Formula	Space group	Functional	Result
Au3 Pd1 Y4	Pmm2	r2SCAN	ε_2^inter(3 eV) 5.7; ε_2^inter(5 eV) 6.2
Al9 Rh2 Y3	Immm	r2SCAN	reflectance at 450 nm 51 %; reflectance at 550 nm 55 %; reflectance at 633 nm 59 %; reflectance at 650 nm 59 %
O4 Rb2 Zn3	C2/c	r2SCAN	C44 36.9 GPa; C55 26.0 GPa; C66 34.4 GPa; C15 1.5 GPa; C25 1.5 GPa; C35 1.8 GPa
Co1 Cu1 Ga1 Nb1	F-43m	r2SCAN	distance between the nearest cobalt and gallium atoms 2.59 Å; distance between the nearest niobium and copper atoms 2.59 Å
Ca1 Pd4 Sb2	P4_2/mnm	r2SCAN	Drude plasma energy ħΩ_p 3.42 eV; Fermi velocity v_F (rms) 4.08 ×10⁵ m/s; ρλ 19.5 ×10⁻¹⁶ Ω m²; smallest intraband plasma frequency 2.93 eV; largest intraband plasma frequency 4.24 eV; resistivity–mean free path product along the best axis 13.7 ×10⁻¹⁶ Ω m²
Cu1 Hf1 Na1 S1 Se2	Cmcm	r2SCAN	average volume of sodium atoms by Bader partitioning 10.0 Å³; average volume of copper atoms by Bader partitioning 12.9 Å³; average volume of hafnium atoms by Bader partitioning 12.8 Å³; average volume of selenium atoms by Bader partitioning 31.8 Å³; average volume of sulfur atoms by Bader partitioning 25.7 Å³
In3 La2 Sn3	Pmmm	r2SCAN	Fermi-level DOS including spin-orbit effects 0.49 per eV per atom
YbSbI6	C2	r2SCAN+rVV10	Fermi-level DOS projected onto Yb 5d orbitals (per eV per Yb atom) 0.086; Fermi-level DOS projected onto Yb 4f orbitals (per eV per Yb atom) 3.56; Fermi-level DOS projected onto Sb 5s orbitals (per eV per Sb atom) 0.44; Fermi-level DOS projected onto Sb 5p orbitals (per eV per Sb atom) 0.009; Fermi-level DOS projected onto I 5p orbitals (per eV per I atom) 0.48